Computed values

Crystal, Symmetry, Method, Result
Zn₇(SO₄)₂(OH)₁₀, #2, r²SCAN, calculated Eg 3.69 eV
Cs₂SnTe₄, #62, HSE06, calculated minimum vertical gap between the valence and conduction bands 1.25 eV; calculated band gap including spin-orbit coupling 1.12 eV; calculated min. direct gap (incl. SOC) 1.18 eV